| Crystal | Space group | Functional | Result |
|---|---|---|---|
| Ga2Mn2S5 | P-3m1 | r2SCAN+rVV10 | F_vib including zero-point energy at 298 K -6 meV per atom |
| D022 VPd3 | I4/mmm | DFT (r2SCAN) | F_vib including zero-point energy at 200 K 5 meV per atom |
| Cl2CuO2Sr2 | I4/mmm | DFT (r2SCAN) | F_vib including zero-point energy at 298 K -3 meV per atom |
| Cd2FeGeO4 | P1 | r2SCAN+U | F_vib including zero-point energy at 298 K 9 meV per atom |
| GdS2Tl | R-3m | r2SCAN+rVV10 | F_vib including zero-point energy at 200 K -7 meV per atom |